Computed values

| Crystal | Symmetry | Case | Theory | Remark | Base-10 logarithm of the number of vacancies per host atom needed to bind half of the phosphorus atoms at 100 °C | Base-10 logarithm of the number of vacancies per host atom needed to bind half of the phosphorus atoms at 400 °C | Base-10 logarithm of the number of vacancies per host atom needed to bind half of the phosphorus atoms at 800 °C |
|---|---|---|---|---|---|---|---|
| RuO2 | P42/mnm | P trapped at a vacancy of O | r²SCAN | not checked against measurements; run without spin, though r2SCAN would give the crystal moments | -27.8 | -15.5 | -9.8 |